First-principles data

## C30H28N2S16 (P-1)
r2SCAN+rVV10 results
number of electrons in occupied 2p states per C atom: 2.7
band center ε_2p − E_VBM of occupied C states: -6.42 eV
number of electrons in occupied 1s states per H atom: 0.6
band center ε_1s − E_VBM of occupied H states: -6.87 eV
number of electrons in occupied 2p states per N atom: 3.3
band center ε_2p − E_VBM of occupied N states: -4.57 eV